- MnPdO4 in P21/c: HSE06 hybrid DFT computed min. direct gap 1.614 eV, largest local spin magnetic moment μ_spin 2.873 μ_B